Calculated properties

monoclinic LiNbMoO$_6$ [Pc] was studied in HSE, where its calculated smallest direct gap equals 3.40 eV.